Calculated properties

rhombohedral LaAlO<sub>3</sub>, Sr–Sr defect pair (SrLa–SrLa), charge 0, atom: Sr with 12 O at 2.58 to 2.90 Å and 2 Al at 3.23 to 3.24 Å, part of the defect
functional: HSE06 ΔSCF on r²SCAN geometries
remark: such values missed their lab check, which had only other elements
Sr 3d XPS chemical shift vs. Sr on the La site (q = -1): 0.34 eV